Calculated properties

With r²SCAN, we obtain for Cd solute in trigonal tungsten semicarbide [P-31m, No. 162] (element-rich limits at μi = μi(pure element) or where a vacancy formation energy reaches zero, other compounds neglected) (remark: not checked against measurements) an equilibrium activation energy for diffusion by the interstitial mechanism, relative to its most stable site (W-rich limit) of 5.97 eV and an equilibrium activation energy for diffusion by the interstitial mechanism, relative to its most stable site (C-rich limit) of 6.01 eV.

Calculations on W solute in orthorhombic titanium disilicide [Cmcm, No. 63] (element-rich limits at μi = μi(pure element) or where a vacancy formation energy reaches zero, other compounds neglected) with optB86b-vdW on r²SCAN geometries (remark: not checked against measurements) yield an equilibrium activation energy for diffusion by the interstitial mechanism, relative to its most stable site (Ti-rich limit) of 5.44 eV and an equilibrium activation energy for diffusion by the interstitial mechanism, relative to its most stable site (Si-rich limit) of 6.23 eV.

Calculations on dissolved Re in WC [P-6m2] (rich limits set by the pure elements or spontaneous vacancies, ignoring other compounds) with PBEsol on r²SCAN geometries (remark: not checked against measurements) yield an equilibrium activation energy for diffusion by the interstitial mechanism, relative to its most stable site (W-rich limit) of 13.03 eV and an equilibrium activation energy for diffusion by the interstitial mechanism, relative to its most stable site (C-rich limit) of 13.53 eV.

Calculations on Sn solute in hexagonal titanium diboride [P6/mmm, No. 191] (element-rich limits at μi = μi(pure element) or where a vacancy formation energy reaches zero, other compounds neglected) with optB86b-vdW on r²SCAN geometries (remark: not checked against measurements; may not be converged with the cell's size; this route is in doubt) yield an equilibrium activation energy for diffusion by the interstitial mechanism, relative to its most stable site (Ti-rich limit) of 10.02 eV and an equilibrium activation energy for diffusion by the interstitial mechanism, relative to its most stable site (B-rich limit) of 12.71 eV.

Calculations on Al solute in orthorhombic rhodium silicide [Pnma, No. 62] (element-rich limits at μi = μi(pure element) or where a vacancy formation energy reaches zero, other compounds neglected) with PBEsol on r²SCAN geometries (remark: not checked against measurements) yield an equilibrium activation energy for diffusion by the interstitial mechanism, relative to its most stable site (Rh-rich limit) of 3.88 eV and an equilibrium activation energy for diffusion by the interstitial mechanism, relative to its most stable site (Si-rich limit) of 2.45 eV.

With r²SCAN, we obtain for dissolved Al in IrSi [Pnma] (rich limits set by the pure elements or spontaneous vacancies, ignoring other compounds) (remark: not checked against measurements) an equilibrium activation energy for diffusion by the interstitial mechanism, relative to its most stable site (Ir-rich limit) of 3.05 eV and an equilibrium activation energy for diffusion by the interstitial mechanism, relative to its most stable site (Si-rich limit) of 2.82 eV.

Calculations on dissolved Nb in Ni2Si [Pnma] (rich limits set by the pure elements or spontaneous vacancies, ignoring other compounds) with PBEsol on r²SCAN geometries (remark: not checked against measurements; the whole cell distorts, so it may depend on the cell's size; this route is in doubt) yield an equilibrium activation energy for diffusion by the interstitial mechanism, relative to its most stable site (Ni-rich limit) of 5.35 eV and an equilibrium activation energy for diffusion by the interstitial mechanism, relative to its most stable site (Si-rich limit) of 5.32 eV.

Calculations on Ir solute in orthorhombic nickel monosilicide [Pnma, No. 62] (element-rich limits at μi = μi(pure element) or where a vacancy formation energy reaches zero, other compounds neglected) with optB86b-vdW on r²SCAN geometries (remark: not checked against measurements) yield an equilibrium activation energy for diffusion by the interstitial mechanism, relative to its most stable site (Ni-rich limit) of 3.73 eV and an equilibrium activation energy for diffusion by the interstitial mechanism, relative to its most stable site (Si-rich limit) of 4.71 eV.